crystal  symmetry  theory  onset of strong absorption (10 per μm) [eV]  reflectance at 589 nm [%]  refractive index at 589 nm  extinction coefficient at 589 nm  refractive index at 193 nm  extinction coefficient at 193 nm
Sr2MgCl6  C2/m, No. 12  DFT-PBEsol  5.742  9.894  1.918  0.000  2.618  0.443